Q: What does r²SCAN+rVV10 give for the clean α-Al2O3(0001) surface with an adsorbed Au_4 cluster (lowest-energy structure found, unreacted with the surface) (remark: this method missed its lab check; the flat form isn't level)?
A: The binding energy per atom relative to isolated adatoms (positive = bound) is 1.32 eV, the binding energy of one atom to the rest of the adsorbed cluster, relative to an isolated adatom (positive if bound) is 1.86 eV, the E/atom above the bulk metal is 1.28 eV, the per-atom atomisation energy of the adsorbed cluster into gas-phase atoms, leaving the clean slab is 2.54 eV and the dissociation energy into adsorbed 2-atom and 2-atom clusters is 0.99 eV.